{"formula": "CdZnS₂", "sg": "P6₃mc, #186", "case": "neutral cadmium antisite on the zinc site, 32-atom supercell, referenced to the pure elements", "xc": "BLYP+D3(BJ)", "formation enthalpy [eV]": 0.30}